Calculated properties

Formula & Symmetry & System & Theory & Remark & Result & measured \\
\hline
rhombohedral RaAl$_{2}$H$_{6}$ & R3m & - & r²SCAN+SOC & doubtful & hole effective mass m$_{h}$* harmonically averaged over directions 1.310 m0 & - \\
trigonal Ca$_{3}$As$_{2}$ & P$\bar{3}$m1 & - & r2SCAN & doubtful: it relaxed to a cell whose proportions differ from the given one's by over 8% & computed band gap E$_{g}$ 1.60 eV & - \\
rhombohedral KYSSe & R3m & - & PET-OMat-S (machine-learned potential) & - & lowest zone-centre optic mode frequency (negative when imaginary) 95.73 cm⁻¹; average lattice thermal conductivity at 300 K 3.453 W m⁻¹ K⁻¹; κ$_{L}$ (⊥ c, 300 K) 4.329 W m⁻¹ K⁻¹; lattice contribution to the c-axis thermal conductivity at 300 K 1.701 W m⁻¹ K⁻¹; κ$_{l}$,avg (300 K, no isotope scattering) 3.498 W m⁻¹ K⁻¹ & - \\
CdZn4S2Te3 & R3m & +0.8% biaxial strain in the (10-10) plane & r2SCAN & - & lowest zone-centre optic mode frequency (negative when imaginary) 28.69 cm⁻¹ & - \\
monoclinic ordered Hf$_{1.5}$Zr$_{0.5}$Ge$_{0.5}$Si$_{0.5}$ & C2 & - & PBEsol & - & near-Fermi-level density of states (DOS, window half-width ≈ 0.4 eV) 0.507 states/eV per atom; maximum zone-centre vibrational frequency of the computational cell 334.7 cm⁻¹; ΔH$_{mix}$ relative to Hf$_{4}$GeSi (I422) and Zr$_{4}$GeSi (I422) 1.472 meV atom⁻¹ & - \\
monoclinic Cu$_{2}$GeS$_{3}$ & - & (001) plane strained biaxially by +1.5% & r²SCAN+D3(BJ)-ATM & - & strain-induced change in total energy 4.303 meV atom⁻¹; mean in-plane stress σ$_{∥}$ (positive = tensile) 2.493 GPa & - \\
AlB2-type ZrB$_{2}$ & - & under +2.25% shear between [11$\bar{2}$0] and [1$\bar{1}$00] & HSE06 & without LO-TO splitting & highest phonon wavenumber at q = 0 (without LO–TO splitting) 832 cm⁻¹ & - \\
monoclinic ordered KLiTe$_{0.75}$Se$_{0.25}$ & Pm & - & PBEsol & - & computed band gap E$_{g}$ 2.44 eV & - \\
monoclinic ordered CdSnAs$_{0.5}$Sb$_{1.5}$ & C2 & uniaxial strain ε = +3% along [100] & B3LYP+SOC & doubtful: the k-mesh, or the interpolation on it, may be too coarse & computed direct gap E$_{g}$,dir 0.431 eV & - \\
tetragonal YZnCuSi$_{2}$ & I$\bar{4}$m2 & - & PET-OMAD-S (machine-learned potential) & - & lowest zone-centre optic mode frequency (negative when imaginary) 68.13 cm⁻¹ & - \\
Cu2ZrS3 & C2/m & - & r2SCAN & - & V/N 18.8 Å³ per atom & - \\
triclinic TlTeS & P1 & - & r2SCAN & - & E$_{form}$ -0.24 eV per atom & - \\
CsNCO & R3m & - & PBE0 & - & computed band gap E$_{g}$ 6.23 eV & - \\
rock-salt MgTe & - & (111) plane strained biaxially by +3% & M06-SX & - & computed direct gap E$_{g}$,dir 2.720 eV & unstrained MgTe (zincblende, F-43m): band gap = 3.4 eV (direct, low temperature) \\
cubic Ba$_{2}$HfMnO$_{6}$ & Fm$\bar{3}$m & - & r2SCAN & not the ground state; doubtful & electron band mass 0.55 m0 & - \\
cubic Ta$_{2}$MoPt & Fm$\bar{3}$m & - & SevenNet-l3i5 (machine-learned potential) & - & E$_{form}$ -0.41 eV per atom & - \\
hexagonal CsYS$_{2}$ & P6$_{3}$/mmc & - & HSE06 & - & computed band gap E$_{g}$ 3.13 eV & - \\
orthorhombic Hg$_{2}$ZnSeTe$_{2}$ & Imm2 & 6 GPa & PBEsol & - & V/N 27.3 Å³ per atom & - \\
hexagonal ordered ScTe$_{0.5}$Se$_{0.5}$ & P$\bar{6}$m2 & uniaxial strain ε = +1.5% along [0001] & r2SCAN & - & average strain perpendicular to the loading direction -0.625 % & - \\
monoclinic SrRu$_{2}$S$_{4}$O$_{2}$ & C2 & +2% biaxial strain parallel to (001), zero out-of-plane strain & MACE-MPA-0 (machine-learned potential) & doubtful: it relaxed to a cell whose proportions differ from the given one's by over 8% & lowest zone-centre optic mode frequency (negative when imaginary) -51.77 cm⁻¹ & - \\
monoclinic ordered In$_{0.5}$GaAl$_{0.5}$NAs & Pm & 2 GPa & PBEsol & - & V/N 16.9 Å³ per atom & - \\
tetragonal WSiO$_{4}$ & I4$_{1}$md & - & rVV10 & doubtful: it includes the strain energy of another functional's geometry & E$_{form}$ -2.21 eV per atom & - \\
rhombohedral ordered MgSe$_{0.25}$Te$_{0.75}$ & R3m & - & M06-2X & - & computed band gap E$_{g}$ 4.80 eV & - \\
monoclinic Cs$_{3}$La$_{3}$TeS$_{5}$ & Cm & - & LDA & doubtful & electron band mass 0.75 m0 & - \\
monoclinic ZnInGaGeN$_{4}$ & Pm & in the ZnInGaSnN$_{4}$ lattice & optB88-vdW & - & near-Fermi-level density of states (DOS, window half-width ≈ 0.2 eV) 0.029 states/eV per atom & - \\
hexagonal YRuP & P$\bar{6}$2m & - & PBEsol & - & near-Fermi-level density of states (DOS, window half-width ≈ 0.2 eV) 0.298 states/eV per atom; G$_{VRH}$ 90.27 GPa; Young's modulus (Voigt–Reuss–Hill average) 228.8 GPa; elastic stiffness constant C$_{11}$ 267.6 GPa; elastic stiffness constant C$_{12}$ 101.4 GPa; elastic stiffness constant C$_{13}$ 113.7 GPa & - \\
Mo2RuAl & Immm & - & MS0 & - & V/N 14.5 Å³ per atom & - \\
half-Heusler MgPtSn & - & - & PBEsol & - & electron-phonon resistivity at 300 K 7.0 μΩ-cm & - \\
cubic TiAg$_{2}$Al & Fm$\bar{3}$m & - & MACE-MPA-0 (machine-learned potential) & - & lowest zone-centre optic mode frequency (negative when imaginary) 105.6 cm⁻¹ & - \\
tetragonal Rb$_{2}$NaZrOF$_{5}$ & I4mm & - & HSE06 & - & computed band gap E$_{g}$ 6.87 eV & - \\
SOCl2 & P21/m & - & HSE06+D3(BJ) & - & computed direct gap E$_{g}$,dir 4.967 eV; hole effective mass m$_{h}$* harmonically averaged over directions 2.750 m0; G$_{VRH}$ 3.98 GPa; Young's modulus (Voigt–Reuss–Hill average) 9.98 GPa; ν$_{H}$ 0.256 & - \\
cubic BeO & Pm$\bar{3}$n & - & PET-OMAD-S (machine-learned potential) & - & K$_{0}$ 170 GPa & BeO (wurtzite, P63mc): bulk modulus = 222.83 GPa (298 K, isothermal, Hill average of single-crystal elastic constants, ultrasonic pulse) \\